When Al$_{Zn}$ (site 3 of 3) in ordered Mg$_{0.4}$Zn$_{0.6}$O (Cm) (1 in 9) is calculated with GGA-PBEsol (remark: doubtful: it relaxed to a cell whose proportions differ from the given one's by over 8%), the substitutional energy is -2.60 eV.

We ran GGA-PBE on vanadium replacing titanium in barium titanate (BaTiO$_3$) (Cmm2) (under +3% of biaxial strain in the (110) plane, 1 in 6) (remark: doubtful) and found that its max. atomic spin moment m$_s$ is 0.840 μB.

We ran LAK on the (110) surface of AlTaO4 (C2/m) (7.2 Å film) (remark: doubtful: it includes the strain energy of another functional's geometry) and found that its surface energy σ is 0.91 J/m^2.

In experiments on Sb2Se3 (Pnma), the electron mass is 2.2 m_e. When antimony selenide (Sb$_2$Se$_3$) (Pnma) is calculated with PBE+D3(BJ) (remark: doubtful), the average electron effective mass is 0.50 m_0.

When the (110) surface of MnZn (Pm-3m) (10.4 Å film) is calculated with GGA-PBEsol, the density of states within about 0.2 eV of the Fermi energy is 0.788 states/eV per atom and the max. atomic spin moment m$_s$ is 3.256 μB.

We ran GGA-PBE on Sr2TiMoO6 (I4/m) and found that its density of states within about 0.4 eV of the Fermi energy is 0.312 states/eV per atom.

When a nanosheet of ordered Sn$_{0.5}$Ge$_{1.5}$NBr is calculated with GGA-PBE, the ΔE$_f$ is -0.07 eV per atom.

When V$_{Si}^{0}$ in silicon carbide (SiC) (P6$_3$/mmc) (36-atom cell, Si-rich) is calculated with GGA-PBE (remark: doubtful: it includes the strain energy of another functional's geometry), the E$_f$ is 2.07 eV.

We ran PW91 on V$_{Cd}^{0}$ (site 1 of 2) in ordered CdTe$_{0.75}$Se$_{0.25}$ (R3m) (under -3% of biaxial strain in the (111) plane, 32-atom cell, from the pure elements) (remark: doubtful: it includes the strain energy of another functional's geometry) and found that its E$_f$ is 0.99 eV.

We ran r2SCAN+D3(BJ) on a sheet of SnF4 (I4/mmm) (1 layer) and found that its IP is 11.22 eV.

We ran r²SCAN on Cl substituting for S in a sheet of MoSSe (under +1% of biaxial strain in its plane, 1 in 12) (remark: doubtful) and found that its work function φ is 3.78 eV.

When the ZrTiCoSi$_2$ (100) surface (I$\bar{4}$m2) (3.8 Å film) is calculated with revPBE, the theoretical electronic band gap is 0.00 eV.